| Compound | Symmetry | System | Functional | Remark | top zone-centre optical mode [cm-1] |
|---|---|---|---|---|---|
| HfSnSe4 | P-3m1 | +2% (0001) biaxial strain | PET-OMAD-S+D3(BJ) (machine-learned potential) | without LO-TO splitting | 251 |
| MnCo2In | Fm-3m | - | HSE12 | doubtful; without LO-TO splitting | 216 |
| C14H20CuF12N2O2 | P2/c | at 1.5 GPa | SevenNet-l3i5+D3(BJ) (machine-learned potential) | without LO-TO splitting | 3389 |
| NaIn2I3 | Immm | - | GAM | without LO-TO splitting | 102 |